Calculated properties

additional F atom in a-Cu50Ta50, average over structural realizations | r2SCAN on a learned potential's geometries (remark: a learned potential made the glass) | average hop distance along the lowest-barrier percolating path 1.6 Å